{"formula": "ordered SnSe1.75S0.25", "sg": "R3m", "xc": "PET-OMat-S (machine-learned potential)", "polycrystalline shear modulus in the Voigt-Reuss-Hill approximation [GPa]": 21.96, "VRH Young's modulus [GPa]": 53.71, "highest zone-center phonon frequency of the computed cell [cm-1]": 265.8, "mixing enthalpy with respect to Fd-3m SnS2 and Fd-3m SnSe2 [meV atom⁻¹]": 3.057}
{"formula": "rocksalt yttrium nitride", "sg": "Fm-3m", "xc": "LDA", "polycrystalline shear modulus in the Voigt-Reuss-Hill approximation [GPa]": 135.6, "VRH Young's modulus [GPa]": 326.6, "C11 [GPa]": 381.2, "C12 [GPa]": 85.94, "C44 [GPa]": 128.1, "ν (Hill average)": 0.205}
{"formula": "SnGeSi4O12", "sg": "C2", "xc": "rigid-ion Morse (force field)", "polycrystalline shear modulus in the Voigt-Reuss-Hill approximation [GPa]": 23.41, "VRH Young's modulus [GPa]": 55.67, "highest zone-center phonon frequency of the computed cell [cm-1]": 1039, "mixing enthalpy with respect to C2 GeSi2O6 and C2 SnSi2O6 [meV atom⁻¹]": 6.655, "ν (Hill average)": 0.189, "longitudinal acoustic velocity (polycrystalline average) [km/s]": 4.366}
{"formula": "Al5Sb3PAs", "sg": "P1", "xc": "MACE-MPA-0 (machine-learned potential)", "polycrystalline shear modulus in the Voigt-Reuss-Hill approximation [GPa]": 29.88, "VRH Young's modulus [GPa]": 77.12, "highest zone-center phonon frequency of the computed cell [cm-1]": 366.6, "mixing enthalpy with respect to I-4 Al5P4As and I-4 Al5Sb4As [meV atom⁻¹]": 21.10}
{"formula": "CdAsP", "sg": "I212121", "xc": "r2SCAN", "polycrystalline shear modulus in the Voigt-Reuss-Hill approximation [GPa]": 25.19, "VRH Young's modulus [GPa]": 64.25, "mixing enthalpy with respect to I4122 CdAs2 and I4122 CdP2 [meV atom⁻¹]": 19.99, "ν (Hill average)": 0.275, "longitudinal acoustic velocity (polycrystalline average) [km/s]": 4.005, "polycrystalline transverse sound velocity [km/s]": 2.231}
{"formula": "hafnium zirconium titanium nitride (HfZrTiN3)", "sg": "Imm2", "xc": "PET-MAD-S 1.6 (machine-learned potential)", "polycrystalline shear modulus in the Voigt-Reuss-Hill approximation [GPa]": 136.3, "VRH Young's modulus [GPa]": 340.1, "ν (Hill average)": 0.247, "longitudinal acoustic velocity (polycrystalline average) [km/s]": 6.754, "polycrystalline transverse sound velocity [km/s]": 3.914, "θ_D from the mean sound velocity [K]": 578.4}
{"formula": "Cu5PdP2As2", "sg": "Fmm2", "xc": "PET-OMAD-S (machine-learned potential)", "polycrystalline shear modulus in the Voigt-Reuss-Hill approximation [GPa]": 19.39, "VRH Young's modulus [GPa]": 54.51, "highest zone-center phonon frequency of the computed cell [cm-1]": 381.0, "mixing enthalpy with respect to Pmm2 Cu3PAs and Pmm2 Pd3PAs [meV atom⁻¹]": 32.67}
{"formula": "Cd4ZnS2Se3", "sg": "Imm2", "xc": "PET-OMAD-S (machine-learned potential)", "polycrystalline shear modulus in the Voigt-Reuss-Hill approximation [GPa]": 17.11, "VRH Young's modulus [GPa]": 46.58}
{"formula": "Mg3ZnSeS3", "sg": "Pm-3m", "xc": "SevenNet-l3i5 (machine-learned potential)", "polycrystalline shear modulus in the Voigt-Reuss-Hill approximation [GPa]": 37.92, "VRH Young's modulus [GPa]": 96.65, "C11 [GPa]": 113.6, "C12 [GPa]": 50.35, "C44 [GPa]": 42.80}
{"formula": "yttrium scandium nitride (YSc5N6)", "sg": "P-3m1", "xc": "PET-MAD-S 1.6 (machine-learned potential)", "polycrystalline shear modulus in the Voigt-Reuss-Hill approximation [GPa]": 156.5, "VRH Young's modulus [GPa]": 366.0, "C11 [GPa]": 388.8, "C12 [GPa]": 82.59, "C13 [GPa]": 77.53, "C33 [GPa]": 406.3}
{"formula": "SnSi9Ge2", "sg": "Fmm2", "xc": "GFN1-xTB (tight binding)", "polycrystalline shear modulus in the Voigt-Reuss-Hill approximation [GPa]": 29.95, "VRH Young's modulus [GPa]": 79.44, "highest zone-center phonon frequency of the computed cell [cm-1]": 460.7, "mixing enthalpy with respect to Fmm2 SnSi3 and Fmm2 Si3Ge [meV atom⁻¹]": -31.23, "ν (Hill average)": 0.326, "estimated Vickers hardness (empirical correlation) [GPa]": 4.523}
{"formula": "selenium", "sg": "Pm-3m", "experiment": "Se (amorphous): shear modulus = 3.69 GPa (derived from measured elastic constants), Young's modulus = 10 GPa, Poisson's ratio = 0.329 (glass)", "xc": "PET-OMat-S (machine-learned potential)", "polycrystalline shear modulus in the Voigt-Reuss-Hill approximation [GPa]": 4.16, "VRH Young's modulus [GPa]": 12.17, "C11 [GPa]": 63.23, "C12 [GPa]": 52.87, "C44 [GPa]": 3.58, "ν (Hill average)": 0.464}